Simulation summary

| Formula | System | Theory | Remark | Initial-state Ga 1s binding energy relative to the average for gallium in the defect-free film [eV] | ΔEB(Ga 1s, initial state) with respect to the same site in the defect-free cell [eV] |
|---|---|---|---|---|---|
| non-crystalline InGaZnO₄ | Ga atom (bonded to 4 O; 3.02 Å from the defect) at an O vacancy holding one H (charge -1; as H on metal; the missing O was bonded to 3 In and 1 Zn; nearest metals In at 2.1 Å, Zn at 2.3 Å, In at 2.5 Å, In at 2.8 Å and Ga at 3.0 Å) | r²SCAN | not checked against measurements; a learned potential made the glass; it may ionize in a larger cell; metals trap two of the electrons, and in HSE06 such forms are almost never as stable as charge +1; includes a lasting rearrangement of the glass; without the cell's charged background, about 0.2 eV higher per unit of positive charge; with the core hole its sign may differ | 0.12 | 0.16 |